Simulation summary

According to DFT (r2SCAN), tetragonal Ga4Ni(101) surface (I4/mmm, no. 139) (nonmagnetic calculation) has a work function of 4.34 eV. According to DFT (r2SCAN), the (111) surface of D03 Ta3W (Fm-3m) has a work function of 3.90 eV.